First-principles data

crystal  symmetry  system  method  remark  result
C  Fd-3m  interstitial Cu, charge -2, 1 unpaired electron, no free-carrier scattering, 1e20 defects/cm³  PBEsol (partly with r2SCAN force constants) + T-matrix and Boltzmann transport  the same calculation in r2SCAN missed its lab check on dopants that give free carriers; leaves out scattering by the defect's spin or reorientation; from a small supercell, whose images affect the defect strongly  κ_lat at 300 K with defect-induced IFC changes alone (defect mass set to zero) 503 W/m·K
β-gallia  -  Ni_{Ga} center, octahedrally coordinated Ga site, q = +1, defect density 1e20 cm⁻³, without phonon-carrier scattering, orientation-averaged  r2SCAN + T-matrix and Boltzmann transport  this method missed its lab check on dopants that give free carriers; the change in the bonds probably reaches beyond the atoms calculated  LTC at 300 K with the defect modelled solely by its mass difference ΔM 18.7 W/m·K
3C-SiC  F-43m  Pb on C's site, charge +3, 3 unpaired electrons, no free-carrier scattering, 1e20 defects/cm³  PBEsol (partly with r2SCAN force constants) + T-matrix and Boltzmann transport  the same calculation in r2SCAN missed its lab check on dopants that give free carriers; the defect's scattering is probably a little low; leaves out scattering by the defect's spin or reorientation; from a small supercell, whose images affect the defect strongly  LTC at 300 K with the defect modelled solely by changes in interatomic force constants 227 W/m·K
zincblende Ge0.5Si0.5  -  Ir_{Si} center, ordered model, q = +1, n_def = 1×10²⁰ cm⁻³, without phonon-carrier scattering  r2SCAN + T-matrix and Boltzmann transport  this method missed its lab check on dopants that give free carriers; the real, disordered material conducts heat much less well  LTC at 300 K with the defect modelled solely by its mass difference ΔM 41.6 W/m·K; LTC at 300 K with the defect modelled solely by changes in interatomic force constants 93.2 W/m·K
indium gallium zinc oxide  R3m, #160  Co_{In} center, ordered model, charge q = 0, n_def = 1×10²⁰ cm⁻³  r2SCAN + T-matrix and Boltzmann transport  this method missed its lab check; the real, disordered material conducts heat much less well  lattice thermal conductivity along the c axis at 300 K 16.5 W/m·K
indium(III) phosphide  -  Pt_{i} center, neutral, defect concentration 1 × 10²⁰ cm⁻³  HSE06 (partly with r2SCAN force constants) + T-matrix and Boltzmann transport  the same calculation in r2SCAN missed its lab check; from a small supercell, whose images affect the defect strongly; rough, as an atom is too loosely held to be harmonic  lattice thermal conductivity κ_L at 300 K for a boundary mean free path of 20 nm 3.14 W/m·K; lattice thermal conductivity κ_L at 300 K for a boundary mean free path of 100 nm 5.53 W/m·K; lattice thermal conductivity κ_L at 300 K for a boundary mean free path of 1000 nm 8.01 W/m·K
bixbyite indium sesquioxide  -  B_{O} center, q = +5, B displaced from the lattice site on relaxation, similar to a vacancy–interstitial complex, without phonon–carrier scattering  r2SCAN + T-matrix and Boltzmann transport  this method missed its lab check on dopants that give free carriers; the defect's scattering is probably a little low  lattice contribution to the thermal conductivity at 300 K with 1 × 10¹⁷ defects per cm³ 13.4 W/m·K; 300 K lattice thermal conductivity at a defect density of 1E18 cm-3 13.3 W/m·K; κ_ph (T = 300 K, n_def = 1 × 10¹⁹ cm⁻³) 12.4 W/m·K; k_ph (300 K, defect conc. 1e20 cm⁻³) 8.61 W/m·K
sapphire (aluminium oxide)  -  Se_{O} center, orientationally averaged, 1×10²⁰ cm⁻³ defects in the +4 charge state, Se displaced on relaxation into an interstitial–vacancy-like pair, without phonon–carrier scattering  HSE06 (partly with r2SCAN force constants) + T-matrix and Boltzmann transport  the same calculation in r2SCAN missed its lab check on dopants that give free carriers  LTC at 300 K with the defect modelled solely by its mass difference ΔM 31.0 W/m·K